Relaxed structures from a DFT study of the reaction Rh(CH2CHCH2)(CO)2* → Rh(CH2CHCH)(CO)2* + H* on Al/Rh-terminated RhAl(110) precovered with 2.0 CH2CHCH2 per nm²

They can include metastable forms and reference structures, such as a clean host or a free molecule. Learned potentials proposed many of the starting structures, and made any amorphous part.

A slab (Al32C6H10Rh32), relaxed in rev-vdW-DF2 with the first 32 atoms held:
80
Lattice="10.3569 0 0 -3.4523 9.7646 0 0 0 25" pbc="T T F"
Rh 0.863 1.221 6
Al 3.452 1.221 6
Rh 6.042 1.221 6
Al 8.631 1.221 6
Al 0 3.662 6
Rh 2.589 3.662 6
Al 5.178 3.662 6
Rh 7.768 3.662 6
Rh -0.863 6.103 6
Al 1.726 6.103 6
Rh 4.315 6.103 6
Al 6.905 6.103 6
Al -1.726 8.544 6
Rh 0.863 8.544 6
Al 3.452 8.544 6
Rh 6.042 8.544 6
Al 0 0 8.114
Rh 2.589 0 8.114
Al 5.178 0 8.114
Rh 7.768 0 8.114
Rh -0.863 2.441 8.114
Al 1.726 2.441 8.114
Rh 4.315 2.441 8.114
Al 6.905 2.441 8.114
Al -1.726 4.882 8.114
Rh 0.863 4.882 8.114
Al 3.452 4.882 8.114
Rh 6.042 4.882 8.114
Rh -2.589 7.324 8.114
Al 0 7.324 8.114
Rh 2.589 7.324 8.114
Al 5.179 7.324 8.114
Rh 0.865 1.22 10.181
Rh 6.015 1.232 10.19
Al 8.639 1.215 10.248
Rh 2.582 3.656 10.187
Rh 7.741 3.682 10.199
Rh -0.846 6.086 10.181
Rh 4.32 6.109 10.211
Rh 0.893 8.53 10.2
Rh 6.04 8.542 10.178
Al -1.731 8.551 10.247
Al 3.445 1.213 10.266
Al -0.006 3.65 10.26
Al 5.183 3.658 10.271
Al 1.722 6.108 10.269
Al 6.913 6.109 10.268
Al 3.458 8.552 10.27
Al 3.454 4.871 12.243
Rh 2.594 0.004 12.262
Rh -0.85 2.44 12.259
Al 6.972 2.399 12.337
Rh -2.586 7.327 12.254
Al -0.059 7.359 12.334
Rh 4.323 9.762 12.26
Al 5.178 0.007 12.407
Al 1.727 2.428 12.414
Rh 4.331 2.479 12.386
Al -1.698 4.884 12.389
Rh 0.884 4.901 12.366
Rh 6.043 4.88 12.425
Rh 2.595 7.305 12.423
Al 5.205 7.348 12.385
Al 0.007 0.004 12.465
C 4.542 2.89 14.531
C 5.786 3.643 14.5
C 1.048 5.291 14.513
C 2.258 6.097 14.505
C 5.943 5.049 14.63
C 2.331 7.508 14.618
H 6.699 3.045 14.651
H 3.188 5.546 14.695
H 3.679 3.443 14.923
H 0.16 5.821 14.878
H 1.416 8.042 14.893
H 4.624 1.908 15.006
H 1.159 4.317 15.001
H 6.904 5.425 14.984
H 5.093 5.639 14.985
H 3.246 7.949 15.018
